Relaxed structures from a DFT study of interstitial C near the interface of SiO2 on 4H-SiC(1-100)

They can include metastable forms and reference structures, such as a clean host or a free molecule. Learned potentials proposed many of the starting structures, and made any amorphous part.

A periodic cell (C81H4O69Si112), relaxed in HSE06:
266
Lattice="12.3112 0 0 0 10.0772 0 -0.1149 0.7693 25.09" pbc="T T T"
Si 4.534 5.285 0.207
C 7.813 7.03 0.243
C 4.644 7.193 0.171
H 3.07 10.045 0.2
Si 1.485 5.332 0.322
Si 10.674 5.393 0.342
C 1.527 7.211 0.28
C 10.777 7.169 0.443
Si 7.698 5.158 0.466
Si 12.298 2.697 1.149
C 6.065 4.565 1.121
C 12.247 4.595 1.079
Si 6.208 7.767 1.073
Si 6.116 2.68 1.192
Si 3.039 2.803 1.151
C 3.041 4.694 1.205
Si 3.086 7.78 1.157
Si 9.295 7.78 1.213
Si 12.271 7.794 1.19
C 3.073 9.65 1.224
C 6.199 9.659 1.192
C 9.217 9.681 1.245
C 12.276 9.676 1.237
Si 9.236 2.713 1.297
C 9.234 4.558 1.263
C 1.536 2.129 2.042
C 4.566 2.106 2.029
Si 1.524 0.226 2.067
Si 4.617 0.209 2.051
Si 7.694 0.206 2.132
Si 10.762 0.207 2.134
C 7.659 2.105 2.107
C 10.785 2.1 2.109
Si 6.119 5.233 2.936
Si 12.281 5.249 2.922
C 6.176 7.129 2.878
C 3.087 7.158 2.943
Si 3.059 5.273 2.967
Si 9.227 5.251 3
C 0.019 7.14 2.975
C 9.217 7.142 2.997
Si 1.528 2.735 3.826
Si 4.59 2.725 3.822
C 1.514 4.623 3.833
C 4.594 4.615 3.836
C 7.664 4.615 3.843
Si 1.541 7.771 3.846
Si 4.63 7.769 3.805
Si 7.689 7.756 3.845
C 1.531 9.662 3.844
C 4.622 9.658 3.83
Si 7.675 2.729 3.864
Si 10.775 2.731 3.863
C 10.769 4.618 3.858
Si 10.777 7.753 3.854
C 7.688 9.645 3.881
C 10.766 9.644 3.885
Si -0.002 0.206 4.742
Si 3.071 0.205 4.716
Si 6.147 0.207 4.732
C -0.002 2.103 4.732
C 3.061 2.102 4.712
C 6.132 2.1 4.713
C 9.227 2.102 4.738
Si 9.23 0.202 4.754
Si 4.605 5.246 5.607
Si 7.678 5.248 5.617
Si 1.519 5.25 5.619
Si 10.77 5.25 5.624
C 1.54 7.143 5.63
C 4.623 7.141 5.593
C 7.685 7.138 5.621
C 10.772 7.138 5.633
Si -0.011 2.727 6.499
Si 3.062 2.725 6.481
Si 6.144 2.724 6.477
Si 9.232 2.727 6.508
C -0.016 4.616 6.519
C 3.067 4.615 6.502
C 6.138 4.61 6.487
C 9.229 4.616 6.501
Si -0.006 7.762 6.517
Si 3.083 7.761 6.499
Si 6.155 7.764 6.494
Si 9.231 7.762 6.506
C -0.006 9.65 6.513
C 3.072 9.65 6.494
C 6.153 9.652 6.499
C 9.234 9.651 6.521
C 4.608 2.097 7.338
C 1.52 2.096 7.368
C 7.685 2.099 7.367
C 10.772 2.107 7.408
Si 1.53 10.28 7.383
Si 4.613 10.279 7.364
Si 7.694 10.283 7.384
Si 10.773 10.285 7.404
Si 6.143 5.243 8.25
Si -0.026 5.244 8.295
Si 3.074 5.24 8.287
Si 9.23 5.246 8.276
C -0.014 7.136 8.302
C 3.086 7.134 8.286
C 6.166 7.134 8.261
C 9.232 7.138 8.282
Si 1.511 2.713 9.131
Si 4.615 2.723 9.087
Si 7.685 2.726 9.133
C 7.677 4.613 9.112
C 4.623 9.633 9.126
Si 10.773 2.729 9.193
C 1.514 4.603 9.154
C 4.629 4.611 9.175
C 10.747 4.621 9.222
Si 4.646 7.749 9.153
Si 1.536 7.759 9.163
Si 7.697 7.765 9.162
Si 10.752 7.764 9.191
C 1.525 9.645 9.158
C 7.702 9.651 9.155
C 10.774 9.653 9.179
C 3.076 2.063 9.915
C 6.13 2.087 9.968
C 9.217 2.098 10.031
Si 3.088 10.244 10
Si 6.152 10.281 10.001
C 0.009 2.107 10.106
Si -0.005 10.28 10.075
Si 9.238 10.292 10.051
Si 1.51 5.247 10.912
Si 7.67 5.25 10.857
C 1.541 7.138 10.943
C 4.693 7.128 10.937
C 7.703 7.149 10.945
Si 4.672 5.236 10.982
Si 10.735 5.27 11.024
C 10.73 7.162 10.995
Si 3.061 2.715 11.61
Si 6.09 2.691 11.719
C 3.06 4.602 11.742
Si 9.23 2.702 11.802
C 9.137 4.582 11.803
Si 3.136 7.712 11.771
Si -0.014 7.763 11.817
Si 6.2 7.819 11.839
C 3.105 9.585 11.77
C 6.161 9.694 11.77
C 9.242 9.712 11.839
Si 0.011 2.759 11.913
C 6.226 4.565 11.865
C -0.015 4.651 11.902
Si 9.198 7.835 11.872
C -0.003 9.631 11.864
C 1.638 2.062 12.644
C 4.536 2.108 12.599
C 7.624 2.138 12.647
Si 1.59 10.234 12.634
Si 4.609 10.295 12.645
C 10.762 2.098 12.709
Si 7.671 10.347 12.677
Si 10.789 10.304 12.777
O 8.703 4.959 13.157
O 3.316 6.944 13.226
O 12.224 7.077 13.311
Si 3.018 5.356 13.438
Si 7.161 4.463 13.532
O 6.419 7.514 13.469
O 9.006 7.581 13.504
Si 0.115 5.479 13.582
H 10.705 2.485 13.735
O 2.138 2.519 13.935
O 7.329 2.85 13.884
Si 3.774 2.793 14.129
O 1.737 9.656 14.128
H 4.632 9.838 14.05
O 1.595 5.274 14.177
O 7.638 9.736 14.192
O 4.012 4.418 14.325
Si 7.695 8.11 14.333
O 10.861 9.832 14.347
O 11.454 4.912 14.734
O 6.623 5.12 14.879
O 4.197 2.129 15.514
Si 1.802 9.012 15.588
O 2.849 7.779 15.739
O 7.716 7.824 15.929
O 0.297 8.517 15.927
Si 11.251 9.401 15.86
Si 11.349 4.617 16.315
Si 6.09 5.182 16.4
O 5.1 6.465 16.521
O 2.313 10.214 16.549
O 10.976 3.065 16.575
O 10.05 8.631 16.58
O 11.568 0.603 16.77
O 10.106 5.482 16.842
Si 3.983 7.559 16.883
Si 4.159 2.872 16.95
O 5.437 3.833 17.007
O 0.419 4.91 17.137
O 2.907 3.871 17.152
Si 8.618 8.298 17.225
O 4.566 9.066 17.216
O 7.412 5.256 17.282
Si 11.686 1.975 17.538
Si 3.469 10.21 17.679
O 0.898 2.427 17.811
Si 1.486 3.934 17.893
Si 8.868 5.492 17.864
O 4.111 1.597 17.96
O 7.977 9.577 18.016
O 3.189 7.112 18.228
O 8.785 7.071 18.299
O 9.107 4.257 18.91
O 11.015 1.901 19.002
O 2.748 9.649 19.022
O 1.717 4.361 19.431
Si 3.052 8.125 19.488
Si 7.995 10.156 19.547
O 7.924 1.747 19.599
Si 8.589 3.199 20.049
O 4.473 8.202 20.192
O 9.379 9.611 20.161
O 1.914 7.565 20.434
O 11.63 8.124 20.426
O 6.789 9.447 20.399
Si 11.214 2.08 20.605
O 6.505 6.731 20.61
O 7.583 4.216 20.884
Si 1.134 4.303 20.939
Si 5.867 8.214 20.93
O 9.816 2.807 21.037
O 0.131 3.032 21.04
Si 10.648 9.254 21.082
O 0.307 5.686 21.185
Si 0.516 7.295 21.16
O 11.414 10.684 21.249
Si 7.493 5.748 21.381
O 8.813 6.569 21.749
O 2.39 4.107 21.985
O 5.512 8.268 22.505
O 10.155 8.613 22.48
O 0.612 7.891 22.65
O 6.829 5.586 22.961
Si 9.366 7.368 23.119
O 2.965 8.961 23.137
Si 2.743 4.508 23.52
H 8.221 4.252 23.571
Si 4.513 8.898 23.615
Si 1.434 8.798 23.693
O 0.794 10.31 23.722
O 5.05 10.453 23.733
C 7.582 5.097 23.841
O 4.111 5.4 23.787
O 10.02 6.027 23.835
O 7.698 0.879 23.91
O 1.492 5.461 23.914
O 8.053 7.981 23.926
O 10.52 0.873 23.952
Si 12.013 1.044 24.611
Si 6.216 1.101 24.591
O 2.864 3.27 24.596
Si 9.11 1.199 24.676
O -0.077 2.669 24.777
O 6.016 2.727 24.777
O 9.107 2.832 24.878

A periodic cell (C81H4O69Si112, charge -1, net moment 1 μB), relaxed in HSE06:
266
Lattice="12.3112 0 0 0 10.0772 0 -0.1149 0.7693 25.09" pbc="T T T"
Si 4.539 5.287 0.209
C 4.647 7.196 0.177
H 3.075 10.049 0.206
Si 1.485 5.334 0.332
Si 10.706 5.415 0.319
C 7.821 7.03 0.251
C 1.532 7.214 0.29
Si 7.688 5.139 0.371
C 10.789 7.182 0.503
C 6.061 4.584 1.128
C 12.257 4.601 1.095
Si 6.222 7.765 1.066
Si 6.119 2.7 1.168
Si 12.299 2.703 1.151
Si 3.043 2.81 1.158
C 9.241 4.573 1.22
C 3.041 4.699 1.213
Si 3.094 7.783 1.158
Si 9.293 7.781 1.22
Si 12.278 7.802 1.209
C 3.078 9.655 1.231
C 6.201 9.656 1.198
C 12.284 9.683 1.248
Si 9.24 2.73 1.268
C 9.22 9.683 1.252
Si 4.626 0.217 2.049
C 1.539 2.134 2.049
C 4.572 2.115 2.033
Si 1.53 0.234 2.07
Si 7.697 0.215 2.124
Si 10.762 0.215 2.132
C 7.663 2.116 2.093
C 10.785 2.108 2.109
Si 6.121 5.238 2.919
Si 12.285 5.256 2.922
C 6.178 7.136 2.883
C 3.092 7.164 2.95
Si 3.063 5.278 2.97
Si 9.227 5.256 2.962
C 0.033 7.146 2.995
C 9.216 7.146 3.009
Si 1.532 2.742 3.827
Si 4.595 2.734 3.817
Si 7.679 2.737 3.847
C 1.517 4.628 3.841
C 4.598 4.623 3.842
C 7.67 4.621 3.832
Si 4.638 7.775 3.803
Si 7.69 7.76 3.843
C 4.626 9.664 3.833
Si 10.775 2.74 3.855
C 10.767 4.625 3.851
Si 1.55 7.776 3.853
Si 10.779 7.756 3.85
C 10.769 9.649 3.887
C 1.537 9.668 3.851
C 7.691 9.652 3.881
Si 0 0.212 4.739
Si 3.077 0.212 4.715
Si 6.152 0.214 4.727
Si 9.233 0.208 4.748
C -0.001 2.11 4.734
C 3.066 2.108 4.715
C 6.137 2.107 4.711
C 9.229 2.108 4.735
Si 1.523 5.255 5.619
Si 4.609 5.251 5.604
Si 7.683 5.253 5.603
Si 10.77 5.256 5.614
C 1.547 7.148 5.641
C 4.627 7.147 5.597
C 7.687 7.143 5.625
C 10.776 7.144 5.637
Si -0.009 2.733 6.495
Si 3.066 2.73 6.479
Si 6.149 2.73 6.47
Si 9.234 2.732 6.5
C -0.016 4.621 6.519
C 3.071 4.62 6.508
C 6.143 4.616 6.486
C 9.231 4.62 6.499
Si -0.002 7.767 6.516
Si 3.089 7.766 6.501
Si 6.159 7.769 6.493
Si 9.234 7.767 6.502
C -0.003 9.655 6.516
C 3.076 9.656 6.498
C 6.157 9.657 6.5
C 9.237 9.656 6.521
C 4.613 2.102 7.338
C 1.523 2.101 7.369
C 7.689 2.104 7.367
C 10.774 2.111 7.408
Si 1.534 10.284 7.38
Si 4.617 10.284 7.362
Si 7.697 10.287 7.38
Si 10.775 10.289 7.4
Si 6.148 5.247 8.245
Si -0.024 5.248 8.292
Si 3.077 5.245 8.287
Si 9.232 5.25 8.271
C -0.011 7.14 8.305
C 3.09 7.139 8.291
C 6.169 7.138 8.264
C 9.235 7.142 8.283
Si 1.514 2.717 9.129
Si 4.619 2.727 9.084
Si 7.688 2.73 9.129
C 7.68 4.617 9.113
C 4.627 9.637 9.128
Si 10.775 2.733 9.189
C 1.516 4.607 9.155
C 4.633 4.615 9.176
C 10.749 4.624 9.223
Si 1.539 7.763 9.164
Si 4.65 7.753 9.153
Si 7.7 7.769 9.159
Si 10.755 7.767 9.188
C 1.529 9.649 9.16
C 7.706 9.655 9.156
C 10.777 9.657 9.179
C 3.08 2.067 9.916
C 6.134 2.091 9.969
C 9.219 2.102 10.031
Si 3.091 10.248 9.998
Si 6.155 10.284 9.999
Si 9.241 10.296 10.048
C 0.011 2.11 10.106
Si -0.002 10.283 10.073
Si 1.512 5.25 10.912
Si 7.672 5.253 10.856
C 1.543 7.14 10.946
C 4.696 7.131 10.939
C 7.706 7.152 10.945
Si 4.675 5.238 10.98
Si 10.737 5.272 11.022
C 10.733 7.165 10.995
Si 3.064 2.718 11.61
Si 6.092 2.694 11.719
C 3.062 4.605 11.742
Si 9.232 2.705 11.801
C 9.139 4.584 11.805
Si 3.139 7.715 11.771
Si -0.013 7.764 11.818
Si 6.204 7.822 11.838
C 3.108 9.588 11.77
C 6.164 9.697 11.77
C 9.244 9.714 11.838
Si 0.013 2.761 11.911
C 6.229 4.567 11.866
C -0.013 4.653 11.903
Si 9.201 7.838 11.87
C -0.001 9.633 11.864
C 1.639 2.063 12.644
C 4.538 2.111 12.601
C 7.627 2.139 12.647
Si 1.592 10.234 12.635
Si 4.612 10.298 12.645
C 10.764 2.1 12.709
Si 7.675 10.348 12.677
Si 10.791 10.306 12.776
O 8.704 4.96 13.159
O 3.318 6.947 13.227
O 12.222 7.075 13.312
Si 3.02 5.359 13.438
Si 7.161 4.464 13.534
O 6.422 7.514 13.467
O 9.009 7.582 13.501
Si 0.114 5.477 13.584
H 10.708 2.486 13.734
O 2.138 2.52 13.935
O 7.332 2.851 13.885
H 4.636 9.841 14.05
Si 3.773 2.795 14.132
O 1.742 9.649 14.126
O 1.596 5.277 14.176
O 7.642 9.735 14.191
O 4.011 4.42 14.326
Si 7.699 8.108 14.332
O 10.864 9.831 14.345
O 11.459 4.904 14.737
O 6.618 5.117 14.88
O 4.191 2.132 15.518
Si 1.803 9.008 15.589
O 2.846 7.773 15.748
O 7.716 7.813 15.923
O 0.297 8.513 15.922
Si 11.249 9.396 15.859
Si 11.346 4.609 16.321
Si 6.092 5.181 16.407
O 5.099 6.463 16.521
O 2.313 10.213 16.545
O 10.978 3.055 16.575
O 10.046 8.624 16.568
O 11.568 0.597 16.766
O 10.101 5.475 16.835
Si 3.983 7.556 16.893
Si 4.154 2.872 16.958
O 5.434 3.831 17.006
O 0.416 4.902 17.143
O 2.904 3.871 17.166
Si 8.617 8.286 17.225
O 4.563 9.066 17.215
O 7.415 5.252 17.28
Si 11.684 1.966 17.544
Si 3.462 10.204 17.684
O 0.9 2.417 17.801
Si 1.479 3.925 17.906
Si 8.871 5.477 17.877
O 4.105 1.592 17.962
O 7.962 9.562 18
O 3.197 7.107 18.239
O 8.794 7.061 18.293
O 9.122 4.226 18.888
O 11.024 1.882 19.006
O 2.733 9.638 19.016
O 1.698 4.341 19.444
Si 3.054 8.12 19.504
Si 7.989 10.142 19.537
O 7.917 1.728 19.572
Si 8.557 3.194 20.042
O 9.386 9.597 20.119
O 4.473 8.226 20.198
O 1.914 7.552 20.439
O 11.638 8.125 20.418
O 6.794 9.43 20.394
Si 11.186 2.064 20.617
O 6.495 6.716 20.593
O 7.527 4.193 20.815
Si 5.878 8.186 20.933
O 9.787 2.789 21.027
O 0.103 3.023 21.049
Si 1.109 4.293 20.955
Si 10.625 9.229 21.081
O 0.297 5.685 21.185
Si 0.51 7.294 21.168
O 11.383 10.668 21.262
Si 7.383 5.684 21.466
O 8.758 6.47 21.772
O 2.362 4.097 21.999
O 10.104 8.556 22.441
O 5.516 8.262 22.505
O 0.612 7.9 22.651
O 6.637 5.443 22.903
Si 9.346 7.276 23.091
O 2.967 8.952 23.14
H 8.292 4.347 23.532
Si 2.721 4.511 23.533
Si 4.518 8.887 23.616
Si 1.437 8.798 23.701
O 0.804 10.313 23.731
O 5.05 10.441 23.735
C 7.558 5.086 23.832
O 4.063 5.422 23.797
O 10.247 6.084 23.784
O 7.696 0.872 23.921
O 1.462 5.453 23.927
O 8.097 7.977 23.941
O 10.527 0.847 23.955
Si 12.014 1.04 24.618
Si 6.212 1.096 24.594
O 2.852 3.271 24.607
Si 9.114 1.187 24.677
O -0.077 2.666 24.784
O 5.971 2.703 24.785
O 9.14 2.812 24.874

A periodic cell (C81H4O69Si112, charge -2), relaxed in HSE06:
266
Lattice="12.3112 0 0 0 10.0772 0 -0.1149 0.7693 25.09" pbc="T T T"
Si 4.561 5.296 0.186
C 4.66 7.209 0.174
H 3.087 10.064 0.21
Si 7.717 5.209 0.344
Si 1.502 5.35 0.336
Si 10.747 5.442 0.279
C 7.816 7.105 0.275
C 1.546 7.229 0.293
C 10.81 7.191 0.571
C 6.091 4.599 1.095
C 12.284 4.617 1.104
Si 6.234 7.79 1.073
Si 0.006 2.723 1.151
Si 6.138 2.723 1.157
Si 3.059 2.828 1.164
Si 9.255 2.768 1.248
C 9.268 4.609 1.206
C 3.065 4.715 1.209
Si 3.11 7.797 1.151
Si 9.3 7.804 1.223
Si 12.296 7.818 1.223
C 3.093 9.67 1.235
C 6.208 9.684 1.2
C 9.234 9.708 1.255
C 12.303 9.701 1.257
Si 4.641 0.239 2.047
C 4.59 2.136 2.034
Si 1.545 0.25 2.071
Si 7.712 0.238 2.118
Si 10.775 0.237 2.127
C 1.556 2.149 2.056
C 7.681 2.139 2.087
C 10.798 2.131 2.105
Si -0.009 5.274 2.916
Si 6.144 5.254 2.894
Si 9.252 5.283 2.942
C 6.188 7.153 2.889
Si 3.083 5.294 2.964
C 0.061 7.163 3.015
C 3.109 7.18 2.952
C 9.232 7.168 3.027
Si 1.548 2.759 3.826
Si 4.613 2.751 3.813
Si 7.696 2.758 3.836
Si 10.79 2.76 3.847
C 1.537 4.644 3.843
C 4.62 4.639 3.836
C 7.69 4.64 3.823
Si 4.654 7.789 3.802
Si 7.704 7.776 3.841
Si 10.796 7.772 3.848
C 4.64 9.68 3.836
C 10.785 4.644 3.852
Si 1.572 7.791 3.859
C 1.555 9.684 3.857
C 7.704 9.67 3.881
C 10.785 9.668 3.888
Si 0.015 0.227 4.735
Si 3.094 0.228 4.715
Si 6.168 0.23 4.723
Si 9.247 0.224 4.742
C 0.014 2.125 4.734
C 3.084 2.123 4.718
C 6.155 2.123 4.71
C 9.244 2.124 4.733
Si 1.54 5.269 5.616
Si 4.626 5.265 5.597
Si 7.698 5.268 5.592
Si 10.785 5.271 5.608
C 4.639 7.161 5.602
C 7.698 7.158 5.63
C 10.792 7.158 5.642
C 1.565 7.161 5.65
Si 0.005 2.745 6.492
Si 3.081 2.743 6.477
Si 6.164 2.742 6.466
Si 9.248 2.745 6.494
C -0.001 4.634 6.521
C 3.087 4.632 6.508
C 6.159 4.628 6.484
C 9.244 4.633 6.498
Si 0.012 7.778 6.516
Si 3.104 7.778 6.504
Si 6.171 7.781 6.492
Si 9.247 7.778 6.499
C 0.011 9.667 6.518
C 3.091 9.668 6.502
C 6.17 9.67 6.501
C 9.251 9.669 6.521
C 4.628 2.113 7.34
C 1.537 2.112 7.371
C 7.702 2.115 7.368
C 10.787 2.122 7.408
Si 1.547 10.295 7.38
Si 4.631 10.295 7.361
Si 7.71 10.298 7.377
Si 10.788 10.3 7.397
Si 6.16 5.256 8.241
Si -0.012 5.257 8.29
Si 3.09 5.253 8.285
Si 9.244 5.259 8.267
C 0.001 7.149 8.309
C 3.102 7.147 8.297
C 6.179 7.147 8.265
C 9.246 7.152 8.283
Si 1.526 2.724 9.128
Si 4.631 2.735 9.084
Si 7.699 2.737 9.128
C 7.692 4.624 9.114
C 4.639 9.645 9.129
Si 10.786 2.74 9.187
C 1.528 4.614 9.158
C 4.646 4.622 9.178
C 10.759 4.631 9.224
Si 1.55 7.769 9.167
Si 4.661 7.76 9.154
Si 7.712 7.776 9.156
Si 10.766 7.774 9.187
C 1.54 9.656 9.162
C 7.717 9.663 9.155
C 10.788 9.664 9.179
C 3.092 2.074 9.919
C 6.144 2.097 9.972
C 9.23 2.108 10.032
Si 3.103 10.254 9.998
Si 6.167 10.291 9.998
Si 9.251 10.302 10.047
C 0.022 2.114 10.105
Si 0.008 10.287 10.073
Si 1.52 5.253 10.914
Si 7.681 5.257 10.856
C 4.704 7.135 10.939
C 7.714 7.157 10.941
Si 4.684 5.242 10.98
Si 10.745 5.275 11.023
C 1.551 7.144 10.952
C 10.741 7.168 10.994
Si 3.073 2.72 11.614
Si 6.1 2.696 11.722
C 3.071 4.608 11.746
Si 9.24 2.707 11.802
C 9.145 4.587 11.81
Si 3.148 7.718 11.773
Si -0.008 7.762 11.824
Si 6.211 7.824 11.832
C 3.118 9.591 11.77
C 6.173 9.7 11.769
C 9.253 9.717 11.837
Si 0.02 2.761 11.908
C 6.237 4.569 11.868
C -0.006 4.652 11.906
Si 9.209 7.841 11.865
C 0.007 9.633 11.865
C 1.645 2.063 12.642
C 4.545 2.114 12.611
C 7.635 2.138 12.649
Si 1.6 10.232 12.635
Si 4.621 10.3 12.646
C 10.772 2.1 12.709
Si 7.684 10.346 12.678
Si 10.799 10.305 12.777
O 8.708 4.958 13.166
O 3.329 6.949 13.229
O 12.214 7.065 13.316
Si 3.026 5.362 13.441
Si 7.164 4.463 13.539
O 6.427 7.508 13.458
O 9.016 7.579 13.493
Si 0.115 5.467 13.594
H 10.719 2.486 13.735
O 2.136 2.522 13.935
O 7.339 2.849 13.886
Si 3.771 2.794 14.143
O 1.75 9.635 14.121
H 4.646 9.84 14.05
O 1.602 5.284 14.177
O 7.648 9.725 14.19
O 4.008 4.419 14.334
Si 7.703 8.096 14.326
O 10.87 9.829 14.344
O 11.474 4.867 14.747
O 6.603 5.103 14.881
O 4.164 2.129 15.533
Si 1.804 8.993 15.586
O 2.845 7.757 15.75
O 7.708 7.776 15.906
O 0.297 8.496 15.908
Si 11.241 9.37 15.858
Si 11.338 4.562 16.333
Si 6.079 5.16 16.414
O 5.087 6.442 16.528
O 10.036 8.576 16.535
O 2.316 10.2 16.534
O 10.966 3.01 16.593
O 11.543 0.556 16.785
O 10.088 5.429 16.826
Si 3.969 7.53 16.91
Si 4.133 2.849 16.986
O 5.411 3.812 17.009
O 2.885 3.84 17.229
O 0.403 4.856 17.16
Si 8.611 8.245 17.213
O 4.548 9.038 17.238
O 7.407 5.219 17.274
Si 11.657 1.918 17.58
Si 3.441 10.173 17.699
O 0.879 2.366 17.812
Si 8.864 5.433 17.881
O 4.093 1.558 17.974
Si 1.445 3.875 17.95
O 7.944 9.521 17.961
O 3.172 7.072 18.24
O 8.792 7.022 18.274
O 9.107 4.167 18.871
O 11.006 1.817 19.038
O 2.674 9.598 19.002
O 7.859 1.674 19.519
O 1.614 4.273 19.494
Si 2.967 8.076 19.51
Si 7.925 10.086 19.512
Si 8.48 3.143 20.013
O 9.29 9.527 20.126
O 4.346 8.193 20.27
O 6.681 9.387 20.305
O 1.784 7.489 20.37
O 6.382 6.67 20.511
O 11.539 8.066 20.457
Si 11.097 1.975 20.665
O 7.395 4.131 20.705
Si 5.805 8.138 20.905
O 9.695 2.73 21.016
Si 1.021 4.229 21.011
O 0.017 2.948 21.106
O 0.236 5.631 21.24
Si 0.419 7.249 21.191
Si 10.469 9.105 21.162
O 11.234 10.577 21.313
Si 7.326 5.643 21.368
O 8.745 6.405 21.51
O 2.303 4.045 22.028
O 5.518 8.26 22.492
O 9.925 8.37 22.451
O 0.625 7.902 22.645
O 6.712 5.493 22.857
Si 9.105 6.979 23.09
O 2.976 8.96 23.142
Si 2.715 4.508 23.537
H 8.415 4.576 23.639
Si 4.533 8.894 23.608
C 7.877 5.522 23.709
Si 1.441 8.801 23.694
O 0.816 10.32 23.732
O 5.064 10.45 23.732
O 4.061 5.42 23.782
O 10.416 6.112 23.751
O 7.702 0.912 23.916
O 1.472 5.466 23.934
O 10.541 0.856 23.963
O 8.13 8.141 24.015
Si 12.027 1.047 24.621
Si 6.222 1.116 24.588
O 2.86 3.276 24.619
Si 9.123 1.199 24.671
O -0.057 2.675 24.79
O 5.982 2.725 24.78
O 9.152 2.827 24.868
